Calculated properties

vacant O site near the boundary between non-crystalline HfO2 and non-crystalline Al2O3, layer: amorphous Al2O3, distance from interface 2: 1.0 Å, bonded atoms: 2 Al + 1 Hf
functional: HSE06
remark: one site in one model; shallow levels aren't counted; a lower structure may be missing
stable charge with the Fermi level at the VBM of amorphous HfO2: 2 e
stable charge with the Fermi level at the CBM of amorphous HfO2: 0.00 e

interstitial H atom in the vicinity of the a-HfO2/a-SiO2 interface, depth of 4.0 Å in amorphous HfO2 from interface 2, 1 O neighbor(s) in charge state +1, 3 Hf neighbor(s) in charge state -1
functional: r2SCAN
remark: one site in one model; shallow levels aren't counted; its depth differs with its charge
stable charge with the Fermi level at the VBM of amorphous HfO2: 1 e
stable charge with the Fermi level at the CBM of amorphous HfO2: -1 e